Simulation summary

r2SCAN run on Au16LaY15 (space group Fm-3m, No. 225) finished: shear modulus = 33 GPa, Young's modulus = 89 GPa